Compound, Space group, Case, Theory, Nearest-neighbor Cu–Al distance (2 Al atoms) [Å], Cu–Al bond-stretching force constant (2 nearest Al neighbours) [eV/Å²]
α-Al2O3, No. 167, "Cu interstitial (Cu_i), net charge: +2, unpaired electrons: 1", r2SCAN meta-GGA, 2.24, 9.5